First-principles data

## Ca₂AsCl (space group R3̄m, no. 166)
GGA-PBEsol results
elastic Debye temperature: 291.3 K